Computed values

Within Boltzmann equation in PET-MAD, on a structure that the potential relaxed and DFT didn't, ZnGa2Te4 (space group I-4) (temperature: 300, grain: 20) is found to have a mean lattice thermal conductivity in grains of 20 nm at 300 K by the Boltzmann equation in a learned potential of 1.45 W/(m K).

Within Boltzmann equation in PET-MAD, on a structure that the potential relaxed and DFT didn't, HgZnS2 (space group P3m1) (temperature: 300, grain: 20) is found to have a mean lattice thermal conductivity in grains of 20 nm at 300 K by the Boltzmann equation in a learned potential of 1.06 W/(m K).

Within Boltzmann equation in PET-OMat, on a structure that the potential relaxed and DFT didn't, GdNbO4 (space group I41/a) (temperature: 300, grain: 20) is found to have a mean lattice thermal conductivity in grains of 20 nm at 300 K by the Boltzmann equation in a learned potential of 2.30 W/(m K).

Within Boltzmann equation in PET-MAD, on a structure that the potential relaxed and DFT didn't, Mg3ZnTe4 (space group P-43m) (temperature: 300, grain: 20) is found to have a mean lattice thermal conductivity in grains of 20 nm at 300 K by the Boltzmann equation in a learned potential of 2.34 W/(m K).

Mg3MoN4 (space group Pmn2_1) (temperature: 300, grain: 20) was studied in Boltzmann equation in PET-MAD, on a structure that the potential relaxed and DFT didn't, where its mean lattice thermal conductivity in grains of 20 nm at 300 K by the Boltzmann equation in a learned potential equals 8.42 W/(m K).